r2SCAN+rVV10 gives AgHgCl4 (P21/c) a net magnetic moment μ of 0.00 μB per atom.
r²SCAN predicts that Ba3N2 (C2/m) has a net magnetic moment μ of 0.00 μB per atom.
r²SCAN predicts that trigonal LaV2Cu2 (P-3m1) (remark: the magnetic order is undecided) has a net magnetic moment μ of 0.00 μB per atom.
r²SCAN predicts that Ba4SnC3 (C2/m) has a net magnetic moment μ of 0.00 μB per atom.